formula  symmetry  system  functional  remark  result
IrO2  P4_2/mnm, #136  Ge in solid solution, rich limits from the elemental reference phases or the onset of spontaneous vacancy formation, neglecting secondary compound phases  RPBE on r2SCAN geometries  not checked against measurements  Q_int (equilibrium, Ir-rich, from the most stable site) 6.30 eV; Q_int (equilibrium, O-rich, from the most stable site) 8.13 eV
Ta4N5  I4/m, #87  V in solid solution, rich limits from the elemental reference phases or the onset of spontaneous vacancy formation, neglecting secondary compound phases  optB86b-vdW on r2SCAN geometries  not checked against measurements  Q_int (equilibrium, Ta-rich, from the most stable site) 5.01 eV; Q_int (equilibrium, N-rich, from the most stable site) 7.34 eV
WN  Pm-3m, #221  Ga in solid solution, rich limits from the elemental reference phases or the onset of spontaneous vacancy formation, neglecting secondary compound phases  r2SCAN meta-GGA  not checked against measurements  Q_int (equilibrium, W-rich, from the most stable site) 5.63 eV; Q_int (equilibrium, N-rich, from the most stable site) 5.63 eV